First-principles data

(NH4)4Rh(NO3)Cl6 (space group R32) | r²SCAN+rVV10 shifted to the HSE06 gap | energy at which direct absorption first reaches 1 per micrometre 3.68 eV | calculated absorption onset relative to the band gap 0.22 eV | energy at which direct absorption first reaches 10 per micrometre 4.80 eV | linear absorption coefficient (direct transitions, 589 nm) 0.00 per μm | maximum theoretical PV efficiency for a 0.5-micrometer-thick absorber (direct absorption only) 0.8 %
rhombohedral Sc₂RuAl₃ (space group #166) | r²SCAN | bulk modulus B_0 122 GPa
nadorite (PbSbO₂Cl) | r²SCAN | bulk modulus B_0 56 GPa
orthorhombic BaIrGa₄ (space group #51) | r²SCAN | real relative permittivity (n² − k²) at 633 nm 4.0 | optical dielectric constant (imaginary part, 633 nm) 18
monoclinic Cs₃PrHo₂S₆ (space group #12) | r²SCAN+rVV10 shifted to the HSE06 gap | refractive index n for 589 nm light polarised normal to (001) 2.23 | refractive index along the b axis at 589 nm 2.31 | real part of the refractive index for E ∥ a at 589 nm 2.31
CeYbPo3 (space group Cmcm) | r²SCAN+rVV10 | volume per atom 35.2 Å3/atom
LiAsSeS (space group Pm) | HSE | calculated bandgap 0.53 eV
tetragonal Sc₄HfZn₅ (space group #123) | r²SCAN | Fermi-level DOS projected onto Sc 3d orbitals (per eV per Sc atom) 1.16 | Fermi-level DOS projected onto Hf 5d orbitals (per eV per Hf atom) 1.18 | Fermi-level DOS projected onto Zn 3d orbitals (per eV per Zn atom) 0.019